DFT results

monoclinic ZrO₂, substitutional bismuth on the zirconium site, charge 0, spin 1/2, about C1 symmetry, nucleus: O with 2 Zr at 2.07 to 2.09 Å and 1 Bi at 2.20 Å, 2.2 Å from the atom with the most spin | HSE06 (remark: this charge is never the stable one) | ¹⁷O A_iso -14.5 MHz | ¹⁷O dipolar hyperfine coupling T (A∥ = a_iso + 2T) -13.1 MHz | electric quadrupole interaction constant eQV_zz/h of O-17 -2.37 MHz | η 0.73 | ∫(ρ↑ − ρ↓) dV over the atom's Voronoi cell 0.077 electrons | Ns↑ − Ns↓ in the atom's PAW sphere 0.002 electrons
α-Al₂O₃, substitutional yttrium on the aluminum site adjacent to a hydrogen interstitial, charge 0, spin 1/2, about C1 symmetry, nucleus: O with 4 Al at 1.85 to 1.98 Å and 1 H at 2.06 Å, 2.06 Å from the atom with the most spin | DD-PBE0 on HSE06 geometries (remark: this charge is never the stable one) | ¹⁷O A_iso -39.2 MHz | ¹⁷O dipolar hyperfine coupling T (A∥ = a_iso + 2T) -8.96 MHz | electric quadrupole interaction constant eQV_zz/h of O-17 2.27 MHz | ∫(ρ↑ − ρ↓) dV over the atom's Voronoi cell 0.048 electrons